Simulation summary

Calculations on FeCoSi4 (R-3m) ([1-100] axis strained uniaxially by +2.4%) with PET-OMat-S (machine-learned potential) yield an elastic strain energy of 3.061 meV/atom and a uniaxial stress σ (positive in tension) of 3.087 GPa. With WC, we obtain for HgZn4S3Se2 (Cm) ((0001) biaxial strain, ε = +1%) an elastic strain energy of 1.597 meV/atom and a half-trace of the in-plane stress tensor (compression negative) of 1.127 GPa. Calculations on MgZnO2 (Pm) (-0.75% biaxial strain in the (001) plane) with rigid-ion Morse (force field) yield an elastic strain energy of 0.542 meV/atom and a half-trace of the in-plane stress tensor (compression negative) of -0.964 GPa. Calculations on PbSn (R-3m) ((10-10) biaxial strain, ε = -3%) with DFT-PBEsol (remark: doubtful) yield an elastic strain energy of 1.260 meV/atom. With PET-OMat-S (machine-learned potential), we obtain for Ca2Cu6P5 (I4/mmm) ((001) biaxial strain, ε = +1%) an elastic strain energy of 1.298 meV/atom and a half-trace of the in-plane stress tensor (compression negative) of 1.347 GPa. Calculations on c-BAs ((001) biaxial strain, ε = -1.6%) with DFT-PBE yield an elastic strain energy of 7.052 meV/atom and a half-trace of the in-plane stress tensor (compression negative) of -5.101 GPa. With DFT-PBEsol, we obtain for a nanosheet of Sn2PtSSe5 (ε_biax = +1.5% in plane) an elastic strain energy of 4.699 meV/atom and an avg. in-plane σ2D (tension > 0) of 1.242 N/m. Calculations on InAlGa2O6 (Cm) (+3.6% uniaxial strain along [100], other dimensions held) with SevenNet-l3i5 (machine-learned potential) yield an elastic strain energy of 9.159 meV/atom and a uniaxial stress σ (positive in tension) of 6.838 GPa.